The (001) surface plane of tetragonal ZnTe (zinc telluride) in P4/nmm was studied in r²SCAN+D4, where its γ_surf equals 0.12 J/m2. Experiment gives ZnTe (F-43m) a surface energy of 0.56 J/m² ((110) face, fracture energy, fracture experiments). orthorhombic SrRhPb in Pnma was studied in r2SCAN meta-GGA, where its heat of formation equals -0.48 eV per atom. cubic Pb7CdTi8O24 in Pm-3m was studied in DD-r²SCANH with spin-orbit coupling, where its theoretical bandgap energy equals 2.79 eV. hexagonal Zr4GaC2(20-21) surface in P6_3/mmc was studied in r²SCAN+rVV10, where its work function equals 3.33 eV. Y2PtGa in P21/m was studied in r2SCAN meta-GGA, where its theoretical bandgap energy equals 0.00 eV. chalcopyrite MgSnAs2 in I-42d was studied in HSE06 hybrid DFT, where its theoretical E_g^dir equals 1.25 eV. β′-molybdic anhydride(001) surface was studied in r²SCAN+U+rVV10, where its VBM depth below vacuum equals 8.02 eV. Experimentally, MoO3 (Pnma) has an ionisation energy of 9.5 eV. Within r2SCAN meta-GGA, Hf3Nb2Ga3 in P63/mcm is found to have a CO adsorption energy (r2SCAN) of -3.084 eV. cubic Tm2Ti2O7 (thulium dititanate) in Fd-3m was studied in HSE06 hybrid DFT (remark: 4f levels left out), where its theoretical bandgap energy equals 4.51 eV. orthorhombic VW4Mo4 in Fmmm was studied in r2SCAN meta-GGA, where its compression modulus equals 287 GPa. orthorhombic MnPt6Zn5 in Cmmm was studied in r2SCAN meta-GGA, where its volume equals 14.3 Å^3/atom. An isolated Li solute atom in tetragonal FeCo4 in I4/m was studied in r2SCAN meta-GGA, where its dissolution energy of lithium equals 0.33 eV, its ΔH_sol(Li) at saturation equals 0.33 eV and its change in supercell volume due to one Li atom equals -1.1 Å3.